{"formula": "grain boundary diffusion of Cu along the Σ3(111)[11̄0] symmetric tilt boundary of fcc Ir", "xc": "DFT (PBEsol)", "remark": "the same calculation in r2SCAN missed its lab check", "energy barrier for migration along [11̄0] of the pair formed by Cu on an Ir site and an Ir vacancy [eV]": 2.16, "energy barrier for migration along [112̄] of the pair formed by Cu on an Ir site and an Ir vacancy [eV]": 2.16}
{"formula": "amorphous SiO₂ with an OH coverage of 4.1 nm⁻²", "case": "etch step (*O)3Si(OH) + HF(g) + HF(g) → (*O)3SiF + HF(g) + H2O(g) (HF replacing OH, with a second HF as the proton's relay), Si site, starting Si-O bonds (Å): 1.59, 1.61, 1.64, 1.65, cell 1.45 nm²", "xc": "ωB97M-V//r2SCAN+rVV10", "remark": "r2SCAN+rVV10 missed its lab check on barriers; one patch of a glass that a learned potential made; one site of one small amorphous model; the surface is metastable, as it has a lower form", "activation energy Ea, referenced to the adsorbed state [eV]": 1.23, "energy of the transition state relative to the isolated reactants [eV]": -0.04, "reverse activation energy from the adsorbed products [eV]": 0.88, "largest cumulative energy rise from any state to a later one on the reaction and desorption pathway [eV]": 1.23}